DFT results

the gas-phase ion-pair formation e⁻ + AcOtBu → CH3C(O)OC(CH3)2⁺ + CH3⁻ + e⁻ (parent molecule: tert-butyl acetate) was studied in r²SCAN-D4//ωB97X-D3(BJ) (remark: not checked against measurements), where its thermochemical threshold energy at 0 K equals 9.80 eV.
The reaction C3H7Cl2OSi* + H* → C3H8Cl2OSi at a full inhibitor layer of trichloro(propyl)silane (bound by Si(nPr)Cl3 + H* → SiC3H7Cl2* + HCl; 2.7 per nm²) on a-Al2O3 with an OH site density of 7.2 sites/nm² (A = 1.11 nm² per cell) was studied in ωB97M-V//r²SCAN+rVV10 (remark: r2SCAN+rVV10 missed its lab check on layers' densities and losses; one patch of a glass that a learned potential made; the slab has a lower form), where its activation barrier equals 0.80 eV, its reaction energy (to the adsorbed products) equals 0.75 eV, its reaction energy (to the separated products) equals 1.86 eV and its desorption energy of the gaseous product equals 1.12 eV.
Within ωB97M-V//r²SCAN+rVV10, the reaction N-H* + HfCp(NMe2)3 → N-Hf(C5H5)(NMe2)2* + HNMe2 (HfCp(NMe2)3 = (cyclopentadienyl)tris(dimethylamido)hafnium) on amorphous Si2N2O substrate exposing 1.7 NH2, 3.4 OH and 3.4 NH sites per square nanometer (A = 1.18 nm² per cell) (remark: not checked against measurements; its edge-sharing tetrahedra may be unusually reactive; one patch of a glass that a learned potential made; the slab has a lower form) is found to have a reaction energy (from the separated reactants to the adsorbed products) of -1.31 eV, a reaction energy (from the separated reactants to the separated products) of -0.98 eV and a desorption energy of the gaseous product of 0.33 eV.
the gas-phase reaction SnF3 → SnF2 + F was studied in a collision-limit estimate on CCSD(T)//PBE0-D3(BJ) (remark: not checked against measurements), where its log10 of an upper bound on the high-pressure rate constant in s⁻¹ (200 °C) equals -10.1, its log10 of an upper bound on the high-pressure rate constant in s⁻¹ (300 °C) equals -5.4 and its log10 of an upper bound on the high-pressure rate constant in s⁻¹ (400 °C) equals -2.2.
The reaction RuO4 → RuO3* + O* at a full inhibitor layer of butyl(dimethylamino)dimethylsilane (bound by SiMe2(nBu)(NMe2) → SiC8H20N* + ½ H2; 1.9 per nm²) on clean Ru(0001) surface (1.57 nm² supercell, gas pressure 10 Pa) was studied in transition-state theory on rev-vdW-DF2//r²SCAN+rVV10 (remark: not checked against measurements; an unconfirmed saddle; the inhibitors move aside, over an unknown barrier; with estimated vibrations), where its log10 of the reverse rate constant in s⁻¹ (250 °C) equals 9.9 and its log10 of the reaction probability per collision (250 °C) equals 0.0.
The reaction S(g) → S(surface) on Ni(100) surface carrying 8.3 adsorbed sulfur atoms per nm², with no termination before adsorption (surface area of 0.96 nm² per cell) was studied in RPBE//r²SCAN+rVV10 (remark: r2SCAN+rVV10 missed its lab check; its electronic state is in doubt), where its mean reaction energy (from zero up to this coverage) equals -4.84 eV.
Within RPBE//rev-vdW-DF2, surface decomposition of SiH2I2* to SiH2I* + I* on the Si termination of NiSi2(111) is found to have an energy of the transition state relative to the gas-phase reactant of 0.67 eV.
Within DD-r²SCAN + one-dimensional multiphonon theory with HSE06 coupling, C on O's site in monoclinic HfO2 [P21/c] (on the O site with 4 Hf neighbours at a mean 2.20 Å, net spin 0 μB at charge 0 and 1 μB at charge -1) (remark: one charge is never the lowest (negative U); a lower electronic state was found; one vibration describes it poorly; from an extrapolated curve; near or past the s-wave limit, so it only shows fast capture; such values missed their lab check badly, and real capture can be far faster) is found to have a direct multiphonon capture cross-section at 300 K (electron capture at charge 0) of 3e-14 cm².